Crystal & Symmetry & System & Method & Remark & Substitution energy [eV] \\
\hline
ordered Mg0.25Zn0.75Cu & P4/mmm, no. 123 & substitutional Ga impurity at the Zn site (site 3 of 3), site fraction 1/12 & DFT-r2SCAN & - & -0.03 \\
ordered PbSe0.5Te0.5 & Pmmn, no. 59 & substitutional Sb impurity at the Te site, site fraction 1/8 & vdW-DF2 & doubtful: it includes the strain energy of another functional's geometry & 1.45 \\
YZnGa2 & P4/mmm & La substituting for Y, 1 in 8 & r2SCAN+SOC & doubtful: it includes the strain energy of another functional's geometry & 0.66 \\
TiTa5Al2C4 & P3m1, no. 156 & substitutional Hf impurity at the Ti site, site fraction 1/4 & r2SCAN+SOC & doubtful: it includes the strain energy of another functional's geometry & 0.22 \\
LuBiO4 & C2/c & S substituting for O (3-fold site), 1 in 16 & DFT-HSE06 & - & 3.11 \\
ScInGaN3 & C2/m, no. 12 & substitutional Sn impurity at the Ga site (site 1 of 2), site fraction 1/4 & r2SCAN+D3(BJ)-ATM & - & 2.01 \\
Y2Au3Zn4Al & P-4m2, no. 115 & substitutional Ni impurity at the Zn site (site 3 of 3), site fraction 1/16 & DFT-r2SCAN & - & 0.11 \\
MoSi2-type Au2Al & I4/mmm & Ni substituting for Al, 1 in 9 & DFT-PBEsol & - & 1.23 \\